Simulation summary

- ordered Ga0.6Al0.4P (space group R3m, rhombohedral): DFT-PBEsol effective mass of electrons 0.36 m0